Within HSE06, ClHOSr [P63mc] (+2.25% (11-20) biaxial strain) is found to have a strain normal to the (11-20) plane of -1.542 %.

Within r²SCAN, GeN2Ti3 [P63/mmc] (-1.5% (11-20) biaxial strain) is found to have a strain normal to the (11-20) plane of 1.123 %.

Co2Si6Ti [P-3m1] (-2% (11-20) biaxial strain) was studied in r²SCAN, where its strain normal to the (11-20) plane equals 1.672 %.

Within HSE06, Ga4AlBAs6 [P3m1] (+2% biaxial strain in the (11-20) plane) is found to have a strain normal to the (11-20) plane of -1.002 %.

Within r²SCAN, Al3Ru [P63/mmc] (-1% (11-20) biaxial strain) is found to have a strain normal to the (11-20) plane of 0.615 %.

MoTa2W9 [P-3m1] (-0.8% (11-20) biaxial strain) was studied in r²SCAN, where its strain normal to the (11-20) plane equals 0.708 %.

HfNbCGe [P-3m1] (-1.2% biaxial strain in the (11-20) plane) was studied in r²SCAN, where its strain normal to the (11-20) plane equals 1.084 %.

Within r²SCAN, α-titanium (+0.5% (11-20) biaxial strain) is found to have a strain normal to the (11-20) plane of -0.424 %.

Within HSE06, HgMg5S4Se2 [P3m1] (-4.5% (11-20) biaxial strain) is found to have a strain normal to the (11-20) plane of 5.344 %.

BeCd5Te6 [P3m1] (+2.4% biaxial strain in the (11-20) plane) was studied in r²SCAN, where its strain normal to the (11-20) plane equals -2.296 %.

Within GGA-PBEsol, hexagonal lanthana (+1% (11-20) biaxial strain) is found to have a strain normal to the (11-20) plane of -0.987 %.

Within r²SCAN, AlSiSb [P3m1] (+1.5% biaxial strain in the (11-20) plane) is found to have a strain normal to the (11-20) plane of -0.791 %.

cerium sesquioxide [P-3m1] (-4.5% (11-20) biaxial strain) was studied in GGA-PBEsol, where its strain normal to the (11-20) plane equals 4.687 %.

Within HSE06, AlAs2In [P3m1] (-1% (11-20) biaxial strain) is found to have a strain normal to the (11-20) plane of 0.706 %.

Within r²SCAN, Sr3RuFe2O9 [P-3m1] (+1% biaxial strain in the (11-20) plane) is found to have a strain normal to the (11-20) plane of -0.578 %.

Within r²SCAN, Al3Ni2Ru [P-3m1] (+1.5% (11-20) biaxial strain) is found to have a strain normal to the (11-20) plane of -1.150 %.